ordered FrBa0.5Sr0.5F3 in Fm-3m, no. 225, -2% equibiaxial strain in (111) by r²SCAN (remark: doubtful: the cell may not be fully relaxed) -> wavenumber of the lowest-lying optical phonon at the Brillouin zone centre (negative if imaginary) -69.29 cm-1
vacancy-ordered double perovskite cesium hexabromozirconate in Fm-3m, no. 225 by HSE -> V/N 38.5 Å³ per atom
In1 Ir1 Rh1 Zr1 in I-4m2, no. 119 by MACE-MPA-0 (machine-learned potential) -> ΔE_f -0.68 eV/atom
Al1 Li1 Se4 Si1 in I-4, no. 82 by r²SCAN -> V/N 24.2 Å³ per atom
Ba2 O4 Y1 in I4/mmm, no. 139 by GGA-PBEsol -> V/N 17.9 Å³ per atom
HfPt2Au in I4/mmm by HSE -> calculated energy gap 0.00 eV
MnCu in P4/mmm, on the lattice of MnPd by SevenNet-l3i5 (machine-learned potential) (remark: doubtful: it relaxed to a cell whose proportions differ from the given one's by over 8%) -> maximum phonon frequency at Γ (simulation cell) 172.1 cm-1
ordered Hf2In0.5Ga0.5C in P-6m2, no. 187 by HSE -> calculated energy gap 0.00 eV
In1 Sb1 Sn1 in P63mc, no. 186 by WC (remark: doubtful) -> DOS near E_F (about ±0.2 eV) 0.408 states/eV per atom
C1 Sc3 Si1 in Pm-3m, no. 221 by GGA-PBEsol (remark: without LO-TO splitting) -> highest phonon wavenumber at q = 0 (without LO–TO splitting) 572 cm-1
CaZnCdGaAl in C2 by rVV10 -> DOS near E_F (about ±0.4 eV) 0.335 states/eV per atom
AlSeH in P1, on the lattice of GaSeH by HISS -> calculated direct band gap 3.678 eV
Mn1 Si1 Y1 in P4/nmm, no. 129 by rSCAN -> magnetization M 0.66 Bohr magnetons per atom
Au2 Ba1 Mg1 O8 V2 in P-3, no. 147 by r2SCAN+D3(BJ)-ATM -> ΔE_f -2.16 eV/atom
Sc5FePo6 in P-31m by r²SCAN (remark: not the ground state) -> V/N 27.7 Å³ per atom
Ca2 N6 Sr1 Zr3 in C2/m, no. 12 by HSE03 -> calculated energy gap 1.16 eV